Calculated properties

* CdNbO3F (#11): r²SCAN formation energy per atom -2.56 eV atom⁻¹
* Na3MnSc2Se6 (#12): r²SCAN formation energy per atom -1.54 eV atom⁻¹
* Mg14HfZn (#187): r²SCAN formation energy per atom 0.04 eV atom⁻¹
* TbCrO4 (#98): r²SCAN+U formation energy per atom -2.81 eV atom⁻¹
* CrPSe2S2 (#12): r²SCAN+rVV10 formation energy per atom -0.53 eV atom⁻¹
* HfTa5Nb4 (#123): r²SCAN formation energy per atom 0.04 eV atom⁻¹
* C20H14CuO10 (#2): r²SCAN+rVV10 formation energy per atom -0.44 eV atom⁻¹
* Cu3AuZn4 (P4/mmm): r²SCAN formation energy per atom -0.13 eV atom⁻¹
* CrMnFe2 (#216): r²SCAN formation energy per atom 0.08 eV atom⁻¹
* Ba2BeN2 (I4/mmm): r²SCAN formation energy per atom -0.86 eV atom⁻¹
* Mn5AuS8 (#216): r²SCAN formation energy per atom -0.80 eV atom⁻¹
* LaAg5 (#191): r²SCAN formation energy per atom -0.16 eV atom⁻¹
* Sr3GeS4 (Pmmm): r²SCAN+rVV10 formation energy per atom -1.85 eV atom⁻¹
* Mn2CoRh9 (P4/mmm): r²SCAN formation energy per atom -0.14 eV atom⁻¹
* CoSbO4 (#65): r²SCAN+U formation energy per atom -1.42 eV atom⁻¹
* Nd12Re5C15 (#189): r²SCAN formation energy per atom -0.40 eV atom⁻¹